First-principles data

We ran r²SCAN+rVV10 on a free-standing (101) film of 8 cation layers cut from polar orthorhombic (Pca21) Hf0.5Zr0.5O2 (polar axis c, Hf and Zr in alternate planes, with 1 × (O replaced by N on the positive face and H⁺ added on the negative face) per 37 Å² cell) (remark: not checked against measurements; sensitive to the arrangement of H; the k-mesh can miss a band edge) and found that its bulk-based EA of the positively polarized surface is 1.94 eV and its electron affinity χ of the negatively poled surface, referenced to the bulk conduction band minimum is 1.56 eV.
We ran one-shot HSE06 on r²SCAN+rVV10 orbitals and geometries on an isolated slab with 7 metal-atom layers built from bulk P21/c ZrO2 in the (010) orientation (no adsorbates) (remark: not checked against measurements; the k-mesh can miss a band edge) and found that its bulk-referenced electron affinity (average of the two surfaces) is 3.50 eV.
We ran one-shot HSE06 on r²SCAN+rVV10 orbitals and geometries on a free-standing (-111) film of 5 cation layers cut from monoclinic (P21/c) HfO2 (with 2 × (O replaced by 2 F) on each face per 44 Å² cell) (remark: not checked against measurements; the k-mesh can miss a band edge) and found that its bulk-referenced electron affinity (average of the two surfaces) is 3.30 eV.